Calculated properties

optB88-vdW predicts that a neutral H interstitial in ThAu [Cmcm] (under +1.5% of biaxial strain in the (001) plane, 24-atom cell) has a density of states within about 0.4 eV of the Fermi level of 0.951 states/eV per atom.

optB86b-vdW gives the (11-20) surface of GeSiCSn [R3m] (5.6 Å film) a work function of 4.92 eV.

PBE predicts that the (11-20) surface of hexagonal TiMoN2 [No. 187] (t_film = 7.1 Å) (remark: doubtful: it includes the strain energy of another functional's geometry) has a surface energy of 2.66 J/m².

LDA gives the neutral V_Sb defect (next to 2 Se and 4 Te) in a sheet of BiSbSeTe2 (vs. pure elements, 20 atoms/cell) (remark: doubtful: it includes the strain energy of another functional's geometry) a formation energy of 1.90 eV.

PBE+D3(BJ) predicts that a 2D sheet of 2H-WSSe [No. 186] (number of layers: 3) (remark: doubtful) has an ionization potential of 3.67 eV.

PBEsol predicts that the (010) surface of NaCdSb [Pnma] (11.8 Å film) has a calculated smallest direct gap of 0.313 eV.

PET-MAD-S 1.6 (machine-learned potential) gives the Sn_P defect in hexagonal KTiPBr2 [No. 187] (1/7 substitution) a substitution energy of 1.23 eV.

PBE predicts that the (100) surface of monoclinic FeCo4 [No. 12] (t_film = 10.7 Å) has a work function of 4.23 eV.